Compound; Space group; System; Method; Remark; Result
GeZr2TiO8; Pmm2; lattice parameters set to HfZr2TiO8 values; GGA-PBE; doubtful; hole mass (harmonic mean over directions) 1.598 m_e
SnSiGe2; R3m; ε_[0001] = -0.8%, uniaxial; GGA-PBE; -; volume 25.7 Å³/atom
MgY2NiLi; Cmmm; -; GGA-PBEsol; -; "density 3.946 g/cm³; mean distance to the nearest neighbour 2.771 Å; lattice constant a 11.06 Å; lattice constant b 11.24 Å; lattice constant c 3.625 Å; mean distance from the Li site to its 9 nearest neighbours 3.136 Å"
WNbAlC; P-3m1; -; PET-OMat-S (machine-learned potential); -; "shear modulus (Hill average) 101.2 GPa; Young's modulus (Hill average) 256.1 GPa; elastic constant C11 304.0 GPa; elastic constant C12 91.95 GPa; elastic constant C13 141.3 GPa; elastic constant C33 278.0 GPa"
W2CrS6O3; Cmmm; -; GGA-PBE; -; "density of states within about 0.4 eV of the Fermi level 0.422 states/eV per atom; spin polarisation near the Fermi level 34.58 %; largest spin moment on one atom 3.063 μB"
HfAl; P-6m2; +2% uniaxial strain along [1-100]; GGA-PBE; -; "density of states within about 0.2 eV of the Fermi level 1.105 states/eV per atom; mean Fermi velocity 3.736 10⁵ m/s; energy relative to the unstrained cell 1.864 meV/atom; uniaxial stress, positive in tension 1.640 GPa"
RuCoPtSi6; Imm2; +1.5% biaxial strain parallel to (100); PET-MAD-S 1.6 (machine-learned potential); doubtful: it relaxed to a cell whose proportions differ from the given one's by over 8%; volume 14.5 Å³/atom
ZrPdSn; F-43m; -; r2SCAN meta-GGA; doubtful: the cell isn't fully relaxed; bulk modulus 130 GPa
Zn2InGa3O8; R-3m; -; MACE-MPA-0 (machine-learned potential); -; formation energy -1.85 eV/atom
Ga3NAs2; P3m1; -; r²SCAN+D3(BJ); -; density of states within about 0.2 eV of the Fermi level 0.081 states/eV per atom
CSi3; P3m1; +2.4% [0001] uniaxial strain, lateral dimensions fixed; GFN1-xTB (tight binding); -; calculated band gap 0.00 eV
Mg3ZnO4; R-3m; -2% biaxial strain in the (0001) plane; GGA-PBE; -; "hole mass (harmonic mean over directions) 1.113 m_e; energy relative to the unstrained cell 9.499 meV/atom; mean in-plane stress, positive in tension -7.771 GPa"
ZrCuGa2; P4/nmm; -; PET-MAD-S 1.6 (machine-learned potential); -; lowest optical phonon at the zone centre (negative if imaginary) 64.32 cm⁻¹
CdMnTi2O6; R3; +1.5% biaxial strain in the (0001) plane, other dimensions held; GGA-PBE; -; "largest spin moment on one atom 4.053 μB; energy relative to the unstrained cell 6.242 meV/atom; mean in-plane stress, positive in tension 5.873 GPa"
Cu2ScAlO4; C2/m; ε_[010] = +0.5%, uniaxial; GGA-PBE; -; mean electron effective mass 0.63 m_e
MgCd3S2Se2; P3m1; -; PBE0; -; calculated band gap 2.57 eV